Calculated properties

Formula; Case; Method; Remark; Result
the gas-phase reaction GaH2(OMe) → GaH + MeOH; -; r2SCAN-D4//PBE0-D3(BJ); not checked against measurements; enthalpy change of the reaction at 298 K 147.0 kJ/mol
the gas-phase reaction AlFI2 → AlF + I2; -; CCSD(T)//PBE0-D3(BJ); not checked against measurements; molar reaction enthalpy at 298 K 331.2 kJ/mol
MoOCl3 + Si2H6 → MoH(O)Cl2 + SiH3SiH2Cl (gas-phase ligand exchange); -; r2SCAN-D4//ωB97X-D3(BJ); not checked against measurements; ΔH of reaction at 298 K 12.7 kJ/mol
the gas-phase reaction CH2CO → CH2 + CO; -; ωB97M(2)//PBE0-D3(BJ); not checked against measurements; molar reaction enthalpy at 298 K 330.1 kJ/mol
gas-phase reaction SiH3N(C(CH3)(NCH3))(CH3) → SiH3NC(CH3)(NCH3) + CH3; -; RPBE//PBE0-D3(BJ); "not checked against measurements; a species has a lower, rearranged form"; molar reaction enthalpy at 298 K 288.7 kJ/mol
gas-phase reaction Hf(MeCp)(OiPr)3 → Hf(MeCp)H(OiPr)2 + Me2CO; -; ωB97M(2)//PBE0-D3(BJ); not checked against measurements; enthalpy change of the reaction at 298 K 202.8 kJ/mol
gas-phase reaction CH3 → CH2 + H; -; ωB97M(2)//PBE0-D3(BJ); -; molar reaction enthalpy at 298 K 459.3 kJ/mol
gas-phase addition of NH3 to OsO4 to form OsO2(NH2O)(OH); -; CCSD(T)//ωB97X-D3(BJ); not checked against measurements; ΔH of reaction at 298 K 117.0 kJ/mol
gas-phase formation of Zr(SiHCl2)Cl3 and HCl from ZrCl4 and SiH2Cl2 by silylation; -; r2SCAN-D4//ωB97X-D3(BJ); not checked against measurements; ΔH of reaction at 298 K 193.0 kJ/mol
Ir(acac)(CO)2 + CH3CH2I → Ir(C2H5)(acac)I(CO)2 (gas-phase oxidative addition); acac: acetylacetonate; PW6B95-D3(BJ)//ωB97X-D3(BJ); "the same calculation in ωB97M-V missed its lab check on transition metals' reaction enthalpies; the path may end in a higher isomer of the product"; ΔH of reaction at 298 K -60.9 kJ/mol
the gas-phase reaction HCl + Si(CH3)(OSiH3)3 → CH4 + SiCl(OSiH3)3; "second reactant: a molecular model of a methyl; surface modeled: a low-k organosilicate"; CCSD(T)//ωB97X-D3(BJ); not checked against measurements; ΔH of reaction at 298 K -92.8 kJ/mol
gas-phase reaction Al(Me-amd)(CH3)2 → Al(Me-amd)(CH3) + CH3; Me-amd: N,N'-dimethylacetamidinate; ωB97M-V//PBE0-D3(BJ); not checked against measurements; molar reaction enthalpy at 298 K 370.6 kJ/mol
gas-phase reaction Al(CH3CH(CH2)CH3)2(MeCp) → Al(CH3CH(CH2)CH3)2 + MeCp; -; r2SCAN-D4//PBE0-D3(BJ); not checked against measurements; molar reaction enthalpy at 298 K 313.5 kJ/mol
gas-phase reaction Al(dmap)(CH3)2 → Al(CH3N(CH3)CHCH(CH3)O)(CH3) + CH4; dmap: 1-dimethylamino-2-propoxide; CCSD(T)//PBE0-D3(BJ); not checked against measurements; molar reaction enthalpy at 298 K 163.5 kJ/mol
gas-phase addition of CH3OH to MoOCl3 to form Mo(CH3O)(OH)Cl3; -; PW6B95-D3(BJ)//ωB97X-D3(BJ); not checked against measurements; ΔH of reaction at 298 K -32.0 kJ/mol
the gas-phase reaction ZnMe(nBu) → ZnHMe + C4H8; C4H8: 1-butene; PBE0-D3(BJ); not checked against measurements; "enthalpy change of the reaction at 298 K 105.1 kJ/mol; reaction entropy at a temperature of 298 K and a pressure of 1 bar 134 J/(mol K)"